Li1 Sb1 Te2 [R-3m], (11-20) slab, 8.5 Å film by LDA → theoretical band gap Eg 0.59 eV
PdNi2 [P-3m1], (10-10) surface, 11.4 Å film by r2SCAN (remark: doubtful: it includes the strain energy of another functional's geometry) → surface energy σ 1.85 J/m2